Compound & Space group & Case & Method & Work function Φ [eV] \\
\hline
Ru$_{2}$YSi$_{2}$(100) slab & I4/mmm & 4.1-Å-thick slab & DFT-PBE & 4.3 \\
YGdN$_{2}$(110) slab & P4/mmm & 9.8-Å-thick slab & DFT-PBEsol & 2.9 \\